| Formula | Case | Method | Remark | Result |
|---|---|---|---|---|
| SiO2(101) (α-cristobalite) with OCH3 at 4.9 per nm² | one impact of a neutral 25 eV Ar atom, incident along the normal, on a line that passes 2.00 Å from H 1.9 Å above the top and 1.51 Å from H 0.6 Å above the top, slab at 0 K | r2SCAN molecular dynamics | the total energy wasn't well conserved; one trajectory, not a mean | kinetic energy of the remaining atoms at the end of the simulation (312 fs) 4.95 eV; ΔE_pot at end of run (312 fs) 4.97 eV; energy lost to the surrounding solid (modeled as damping) by the end of the simulation at 312 fs 15.79 eV |
| aqueous-phase reaction of H2O2 with the indium silicate model cluster In(OH)2(H2O)–OSi(OH)3 that breaks the In–O bond but preserves the O–O bond | 3 further explicit waters, etchant at 1 mol/L, a path on which the metal first binds the new group | ωB97M-V/SMD//B3LYP-D4 | this method missed its lab check; a structure keeps a stray imaginary mode; includes the metal's uptake of water; the metal may hold too few waters; forms with a further bridge, which can be much lower, were left out | free energy of the In–O bond-breaking transition state TS4 relative to the isolated reactants at 25 °C 8.4 kJ mol⁻¹ |
| gas-phase reaction Rh(Me-amd)(CO)2 → Rh(Me-amd)(CO) + CO | Me-amd: N,N'-dimethylacetamidinate | a collision-limit estimate on ωB97M(2)//PBE0-D3(BJ) with Lindemann falloff | not checked against measurements | log10(k_max / s⁻¹) at 300 °C in 100 Pa N2, with k_max an upper bound on the rate constant -1.8 |
| SiH2(OH)-GeH3 cluster model of SiGe at the intermediate of its aqueous Si-Ge bond cleavage by HF with H3O⁺ | 3 further explicit waters, etchant at 1 mol/L, its parts already together, associative path; at this point: adduct | ωB97M-V/SMD//B3LYP-D4 | - | WBI(Si–Ge_leaving) 0.80; IAO charge on the central Si atom 1.06 e; net atomic charge of the leaving Ge from IAO population analysis 0.02 e; Wiberg bond index (WBI) for the new Si-F bond 0.34 |